Computed values

* CdHg2In3Sb3S3 (Cm): GGA-PBEsol G$_{VRH}$ 16.82 GPa, Young's modulus (Voigt–Reuss–Hill average) 44.88 GPa, highest Γ-point phonon frequency of the simulation cell 282.1 cm⁻¹, ΔH$_{mix}$ relative to CdInSbS (R3m) and HgInSbS (R3m) -0.899 meV per atom, VRH Poisson's ratio 0.334, polycrystalline longitudinal sound velocity 3.337 km s⁻¹
* BiTl$_3$Se$_3$ (R3m, #160): PET-OMAD-S (machine-learned potential) G$_{VRH}$ 8.68 GPa, Young's modulus (Voigt–Reuss–Hill average) 23.10 GPa, elastic constant C$_{11}$ 38.96 GPa, elastic constant C$_{12}$ 14.35 GPa, elastic constant C$_{13}$ 18.54 GPa, elastic constant C$_{33}$ 26.53 GPa